Calculated properties

hybrid DFT (HSE06) predicts that the (100) surface of Ca2RuO4 (space group Pbca) (ending in O over O and Ca2Ru, from the bulk band edges) has an EA of 2.99 eV.
hybrid DFT (HSE06) predicts that the (101) surface plane of ordered AgGa0.5Al0.5Te2 (space group No. 82) (top layer Te, then Al, from the bulk band edges) has an EA of 3.93 eV.
DFT (r2SCAN) predicts that the (2-21) surface plane of Ca4HfN4 (space group No. 2) (top layer CaN (out of Ca4HfN4), then Ca3HfN3 (out of Ca4HfN4) and Ca4HfN4, from the bulk band edges) has an EA of 1.42 eV.
hybrid DFT (HSE06) predicts that the (01-11) surface of hexagonal Gd2O3 (space group P-3m1) (ending in O over Gd, from the bulk band edges) has an EA of 0.66 eV. When Gd2O3 (Ia-3) is measured, the electron affinity is 2.5 eV.
r2SCAN+rVV10 gives the (103) surface plane of anti-K2NiF4-type Ba4Bi2O (top layer half a plane of Ba, then Bi, from the bulk band edges) an EA of 1.18 eV.
hybrid DFT (HSE06) gives the (111) surface plane of double perovskite barium zinc tungstate (top layer half a plane of Zn, then BaO3, from the bulk band edges) an EA of 0.98 eV.
r2SCAN+rVV10 predicts that the (011) surface of HgC4N3H5Cl2 (space group P21/m) (ending in H (out of NH2) over H (out of HCl2), 2 C (out of C3N), CNH (out of HgC2N2H2), CN (out of C3N), Cl (out of HCl2), NH (out of NH2) and H, from the bulk band edges) has an EA of 2.71 eV.
DFT (r2SCAN) gives the (111) surface plane of Ca5O6Sr (space group No. 12) (top layer SrCaO2, then Ca2O2, from the bulk band edges) an EA of -0.13 eV.